Sc6C2PSe3 (space group P-1), neutral Sc interstitial, 36-atom cell by DFT (PBEsol) => average DOS within approximately ±0.4 eV of the Fermi level 0.348 states/eV per atom
Ti₄Ag₂Al₉Fe (space group Cm, no. 8), far pair by DFT (r2SCAN) => average DOS within approximately ±0.4 eV of the Fermi level 0.448 states/eV per atom, spin polarization ratio near the Fermi energy -2.68 %, net spin magnetisation per cell 4.012 Bohr magnetons, largest local magnetic moment (spin contribution) 2.722 Bohr magnetons
MgZr2 (space group C2/m), Na substituting for Zr, 1 in 24 by DFT (r2SCAN) => average DOS within approximately ±0.4 eV of the Fermi level 0.757 states/eV per atom
La₂BiO₂ (space group I4/mmm, no. 139), H incorporated on the O sublattice (HO), 1 in 10 by vdW-DF3-opt1 => average DOS within approximately ±0.4 eV of the Fermi level 0.184 states/eV per atom